Calculated properties

With r²SCAN, we obtain for the scandium ruthenium vanadium oxide Sc8RuV7O32 (space group C2) a calculated band gap of 1.06 eV.

Calculations on NaTaN2 (space group R-3m) with DD-r²SCANH with spin-orbit coupling yield a calculated band gap of 2.34 eV.

Calculations on Ti2CSb (space group P63/mmc) with r²SCAN yield a formation energy of -0.77 eV/atom.

Calculations on RbEr2Cu3Se5 (space group Cmcm) with r²SCAN+rVV10 yield a density of 6.79 g/cm³ and an energy above competing phases of 1 meV/atom.

Calculations on Li2S4SiZn (space group Pc) with r²SCAN+rVV10 yield a shear modulus of 23 GPa and a Young's modulus of 60 GPa.

With r²SCAN, we obtain for interstitial Cu in ScNbP (space group Pnma) a volume that one added Cu atom takes up of 15.9 Å³ and a change of the cell's net moment with one Cu atom added of 0.00 μB.

Calculations on Zr10Al3Sb3 (space group P-62m) with r²SCAN yield a shear modulus of 64 GPa and a Young's modulus of 161 GPa.

Calculations on a neutral vacant In site (Vac(In)) in intermetallic BaIrIn2 (space group Cmcm) (In-rich) with r²SCAN yield a formation energy of 1.88 eV.

With r²SCAN, we obtain for the indium gallium aluminum oxide InGa2AlO6 (space group C2/c) a density of 5.69 g/cm³, an energy above competing phases of 38 meV/atom and a cohesive energy of 5.17 eV/atom.

Calculations on CaHo2O4 (space group Fd-3m) with HSE06 (on a learned potential's structures, which DFT didn't relax again where its forces were small, with any size correction from that potential's own relaxations, and in HSE06's lattice) yield a migration barrier for interstitial Cu along the easiest path, by HSE06 of 0.606 eV.

With HSE06, with the vacuum from r²SCAN+rVV10, we obtain for the Cl2HgNO3Rb(0001) surface (space group P6_3/mmc) an ionisation energy by HSE06 of 7.37 eV and an electron affinity by HSE06 at the most stable face of 2.31 eV.

With DD-RSH-CAM, we obtain for the barium molybdenum oxide Ba2MoO5 (space group Pnma) a calculated band gap by DD-RSH-CAM of 4.55 eV.

Calculations on the intermetallic HfTi3(40-41) surface (space group P6/mmm) with r²SCAN+rVV10 yield a surface energy of 2.30 J/m2.

With r²SCAN, we obtain for the dilute limit of Sb doping in CNZr2 (space group R-3m) a heat of solution of Sb of 4.22 eV, a heat of solution of Sb at saturation of 4.22 eV and a change of volume by one atom of Sb of 5.4 Å³.

Calculations on AsNa2S3 (space group C2/m) with HSE06 yield a calculated band gap of 3.07 eV.

With r²SCAN, we obtain for intermetallic GdIrCu (space group Imma) a volume of 17.2 Å³/atom.